Simulation summary

B2 P1 Sb1 (R3m), (112̄0) surface, 8.6-Å-thick slab / r2SCAN / average distance from each atom to its closest neighbor 2.041 Å / slab thickness d between the centres of the outermost atoms 7.928 Å / closest atom–atom distance 1.896 Å
ordered Sn₀.₁₂₅Si₀.₈₇₅C (C2), neutral C monovacancy (site 3 of 4), 48-atom supercell, referenced to the pure elements / SevenNet-l3i5 (machine-learned potential) / formation energy E_f 2.90 eV
Cs3 F1 H2 (I4/mmm), (100) surface, 4.3-Å-thick slab / HSEsol / calculated bandgap energy 3.14 eV
O4 Ti1 W1 (Pnc2) / SCAN (remark: doubtful: it includes the strain energy of another functional's geometry) / E_form -2.60 eV/atom
Fe1 Hf3 Se2 Zr3 (P31m) / mBEEF (remark: doubtful: it includes the strain energy of another functional's geometry) / E_form -0.61 eV/atom
Ag1 Co3 Ir2 (P3m1), (112̄0) surface, 5.3-Å-thick slab / r2SCAN / magnetic moment 1.21 μ_B/atom
Cu2 Sn1 Sr1 (R3̄m), (112̄0) surface, 6.7-Å-thick slab / PET-MAD-S 1.6 (machine-learned potential) / E_surf 0.96 J/m2
ZrNbTaAu2 (Cmcm) / HSE06 / E_form -0.28 eV/atom